Calculated properties

With ωB97M-V/SMD//B3LYP-D4, we obtain for the first transition state in SiGeSn hydrolysis in liquid water, modeled as Si-Sn bond breaking in the SiH₂(OH)-SnH₃ cluster (3 further explicit waters, in pure water, direct path with no adduct; at this point: Si-O forms, Si-Sn breaks and H transfer) a Si–Sn(leaving group) Wiberg bond index of 0.13, an IAO charge on the central Si atom of 1.34 e, a net atomic charge of the leaving Sn from IAO population analysis of -0.20 e and a Si-O Wiberg bond order (forming bond) of 0.63. With ωB97M-V/SMD//B3LYP-D4, we obtain for the first transition state in SiGeSn hydrolysis in liquid water, modeled as Si-Sn bond breaking in the SiH₃-SnH₃ cluster (3 further explicit waters, in pure water, direct path with no adduct; at this point: Si-O forms, Si-Sn breaks and H transfer) a Si–Sn(leaving group) Wiberg bond index of 0.27, an IAO charge on the central Si atom of 0.91 e, a net atomic charge of the leaving Sn from IAO population analysis of -0.13 e and a Si-O Wiberg bond order (forming bond) of 0.56. With ωB97M-V/SMD//B3LYP-D4, we obtain for the first transition state in SiGeSn hydrolysis in liquid water, modeled as Si-Sn bond breaking in the SiF₃-SnH₃ cluster (3 further explicit waters, in pure water, associative path; at this point: Si-O forms) a Si–Sn(leaving group) Wiberg bond index of 0.90, an IAO charge on the central Si atom of 1.57 e, a net atomic charge of the leaving Sn from IAO population analysis of 0.48 e and a Si-O Wiberg bond order (forming bond) of 0.24. With ωB97M-V/SMD//B3LYP-D4, we obtain for the first intermediate in the cleavage of the Si–Sn bond of the SiGeSn cluster model SiF₃-SnH₃ by HF₂⁻ in water (3 further explicit waters, etchant at 1 mol/L, associative path; at this point: adduct) a Si–Sn(leaving group) Wiberg bond index of 0.88, an IAO charge on the central Si atom of 1.64 e and a net atomic charge of the leaving Sn from IAO population analysis of 0.37 e. Calculations on the intermediate in the aqueous oxidation of the Si-Sn bond of SiF3-SnH3 (a cluster model of SiGeSn) by peracetic acid (3 further explicit waters, etchant at 1 mol/L, multistep oxidation; at this point: adduct) with ωB97M-V/SMD//B3LYP-D4 yield a Si–Sn(leaving group) Wiberg bond index of 0.83, an IAO charge on the central Si atom of 1.62 e, a net atomic charge of the leaving Sn from IAO population analysis of 0.40 e and a Wiberg bond order (WBO) of the new silicon–oxygen bond of 0.52. Calculations on the second transition state in the aqueous oxidation of the Si-Sn bond of Si(OH)3-SnH3 (a cluster model of SiGeSn) by peracetic acid (3 further explicit waters, etchant at 1 mol/L, multistep oxidation; at this point: Si-Sn breaks and H transfer) with ωB97M-V/SMD//B3LYP-D4 yield a Si–Sn(leaving group) Wiberg bond index of 0.37, an IAO charge on the central Si atom of 1.79 e and a net atomic charge of the leaving Sn from IAO population analysis of -0.08 e. With ωB97M-V/SMD//B3LYP-D4, we obtain for the second transition state in the aqueous cleavage of the Si-Sn bond of SiH2(OH)-SnH3 (a cluster model of SiGeSn) by HF (3 further explicit waters, etchant at 1 mol/L, associative path; at this point: 2 H transfers) a Si–Sn(leaving group) Wiberg bond index of 0.91, an IAO charge on the central Si atom of 0.88 e and a net atomic charge of the leaving Sn from IAO population analysis of 0.38 e. Calculations on the second TS of hydrolytic Si–Sn bond scission by H2O in aqueous Si(OH)₃-SnH₃ (a molecular model of SiGeSn) (3 further explicit waters, in pure water, associative path; at this point: Si-Sn breaks) with ωB97M-V/SMD//B3LYP-D4 yield a Si–Sn(leaving group) Wiberg bond index of 0.37, an IAO charge on the central Si atom of 1.80 e and a net atomic charge of the leaving Sn from IAO population analysis of -0.04 e.